crystal & symmetry & case & method & incompressibility [GPa] \\
\hline
ζ-Nb2O5 & - & - & DFT-PBE & 110 \\
LiEu2GaSn2 & P3m1 & - & r2SCAN+rVV10 & 42 \\
CsLiHg2Br6 & P32 & - & r2SCAN+rVV10 & 15 \\
Zr2Ga3 & Fdd2, no. 43 & - & DFT (r2SCAN) & 122 \\
Y2Au & Pnma, no. 62 & - & DFT (r2SCAN) & 67 \\
Au3In2Sn4 & I-4m2, no. 119 & - & DFT (r2SCAN) & 73 \\
ScBeP & P63/mmc & - & DFT (r2SCAN) & 121 \\
Tl2Ag3InTe4 & Pmn2_1, no. 31 & - & r2SCAN+rVV10 & 35 \\
BaZrSe3 & Pnma, no. 62 & - & DFT (r2SCAN) & 63 \\
W2Ru5B3 & Cmc2_1, no. 36 & - & DFT (r2SCAN) & 323 \\
Ta6AuSn & Pm-3 & - & DFT-PBE & 190 \\
AcIn3 & P63/mmc & - & DFT (r2SCAN) & 52 \\
AgHf2IrTe4 & Fd-3m, no. 227 & - & DFT (r2SCAN) & 67 \\
LuNi & Cmcm, no. 63 & - & DFT (r2SCAN) & 94 \\
Ti2ZnC & P63/mmc & - & DFT (r2SCAN) & 133 \\
TiPO3F3 & P-1, no. 2 & non-spin-polarized & r2SCAN+rVV10 & 36 \\
Rh4Pd2Hg7Pb5 & Cm, no. 8 & - & r2SCAN+rVV10 & 88 \\
Rh2VSn & Fm-3m, no. 225 & - & DFT (r2SCAN) & 194 \\
NbVF6 & P-1, no. 2 & - & r2SCAN+U & 15 \\
Os4RhIr4 & I4/mmm & - & DFT-PBE & 354 \\
Sr3Ga2As4 & C2/c & - & DFT (r2SCAN) & 48 \\
HfNiGe & Pnma, no. 62 & - & DFT-PBE & 159 \\
Al3VO6 & C2, no. 5 & - & r2SCAN+U & 246 \\
Sc3TcC4 & Immm, no. 71 & - & DFT (r2SCAN) & 191 \\